Calculated properties

At the r²SCAN+rVV10 with HSE06 band edges level, CaHCl(001)/La2O2Te(102) shows a valence band lineup (film measured from the substrate) of -3.46 eV and a conduction band lineup (film measured from the substrate) of -1.15 eV.